Crystal & Symmetry & System & Theory & Unpaired electrons (charge +3) & Unpaired electrons (charge +2) & Unpaired electrons (charge +1) & Unpaired electrons (charge 0) & Local moment on the Ag atom (charge +2, in its PAW sphere) [μB] \\
\hline
3C-SiC & F-43m & Ag on C's site & DFT-r2SCAN & 0.0 & 1 & 0.0 & 1 & 0.03 \\